Computed values

r²SCAN gives V3C8O6 (P-31m, no. 162) (remark: the magnetic order is undecided) a largest local moment of 0.87 μ_B, a saturation magnetization of 0.21 T, a spin polarization ratio at the Fermi energy (absolute value) of 88 % and an energetic preference for ferromagnetism over the lowest-lying alternative ordering of 0.0 meV per magnetic atom.